Crystal & Symmetry & System & Theory & Remark & Result \\
\hline
YZnAsO & R-3m & - & MACE-MPA-0 (machine-learned potential) & - & elastic constant C44 41.82 GPa; Poisson's ratio (Hill average) 0.288; longitudinal speed of sound in a polycrystal 5.078 km/s; transverse speed of sound in a polycrystal 2.770 km/s; elastic Debye temperature 351.3 K \\
NaCl2 & I4/mmm & - & r²SCAN+D3(BJ)-ATM & - & computed smallest direct gap 3.009 eV \\
WMoSi3C5 & R3m & - & PET-OMat-S (machine-learned potential) & - & shear modulus (Hill average) 84.77 GPa; Young's modulus (Hill average) 224.4 GPa; elastic constant C11 341.6 GPa; elastic constant C12 153.8 GPa; elastic constant C13 121.0 GPa; elastic constant C33 436.3 GPa \\
Fr2TlIn3Cl6 & Amm2 & - & r2SCAN & - & mean electronic relative permittivity 3.543; long-wavelength refractive index (mean over directions) 1.882 \\
LaMgAg & I4/mmm & - & PBEsol & - & resistivity at 300 K 70 μΩ cm \\
Pb5SnS5Se & P3m1 & +1.2% biaxial strain in the (0001) plane & PET-MAD-S 1.6 (machine-learned potential) & without LO-TO splitting & highest zone-center phonon frequency 242 cm⁻¹ \\
LaBiO3 & R-3 & - & PBEsol & - & lowest optical phonon at the zone centre (negative if imaginary) 97.36 cm⁻¹; mean lattice thermal conductivity at 300 K 2.312 W/(m K); lattice thermal conductivity across the c axis at 300 K 2.434 W/(m K); lattice thermal conductivity along the c axis at 300 K 2.068 W/(m K); mean lattice thermal conductivity at 300 K with a single isotope of each element 2.312 W/(m K) \\
V3Mo3Ge2Si & P-62m & - & LDA & - & density of states within about 0.2 eV of the Fermi level 0.550 states/eV per atom \\
Zn2GeTe4 & I-42m & - & rev-vdW-DF2 & without LO-TO splitting & highest zone-center phonon frequency 205 cm⁻¹ \\
CrCuTe4 & P2/m & -1.5% biaxial strain in the (100) plane & PBEsol & - & lowest optical phonon at the zone centre (negative if imaginary) 53.82 cm⁻¹ \\
CaAg2SiS4 & I222 & - & r2SCAN & - & volume 21 Å³ per atom \\
WV2Si6 & C222 & - & PET-OMAD-S (machine-learned potential) & - & bulk modulus 190 GPa \\
Cd4S2TeSe & I-4m2 & - & LAK & doubtful: the cell and its end members may not have kept one structure & energy of mixing from Cd2SSe and Cd2STe in the I41/amd structure 15.97 meV/atom \\
Mg2Cd3Se5 & I-4m2 & -0.5% biaxial strain in the (001) plane & r2SCAN & without LO-TO splitting & highest zone-center phonon frequency 320 cm⁻¹ \\
FeSi-type CoSi & - & +3% uniaxial strain along [111], other dimensions held & WC & - & energy relative to the unstrained cell 10.94 meV/atom; uniaxial stress, positive in tension 10.86 GPa \\
Sb3Se2 & R-3m & - & PET-OMat-S (machine-learned potential) & - & formation energy -0.1 eV per atom \\